Computed values

Crystal & Symmetry & Case & Functional & Remark & Surface energy per unit area [J/m^2] \\
\hline
Au6 In2 Pd1(010) & C2/m, monoclinic & 8.2 Å film & optB88-vdW & doubtful: it includes the strain energy of another functional's geometry & 1.08 \\